First-principles data

Q: What does r2SCAN-D4/SMD//B3LYP-D4 give for the aqueous cleavage of the Si-O bond of Si(OH)3-OB(OH)3⁻ (a cluster model of borosilicate glass) by H3PO4 with H3O⁺ (3 further explicit waters, etchant at 1 mol/L, its parts already together, associative path) (remark: this method missed its lab check)?
A: The ΔG of the reactant complex vs. separated reactants (25 °C) is -47.2 kJ mol⁻¹, the Gibbs energy of activation Δ‡G for TS1 measured from the isolated reactants (formation of the Si-O bond, 25 °C) is 11.4 kJ mol⁻¹, the Gibbs free energy at 25 °C of adduct intermediate Int1 referenced to the infinitely separated reactants is 0.6 kJ mol⁻¹, the G(TS2) − G(separated reactants) for H transfer at 25 °C is 6.1 kJ mol⁻¹, the Gibbs free energy of the second intermediate (adduct) relative to the separated reactants at 25 °C is 7.0 kJ mol⁻¹ and the Gibbs free energy of TS3 (Si-O bond cleavage) relative to the separated reactants at 25 °C is 9.6 kJ mol⁻¹.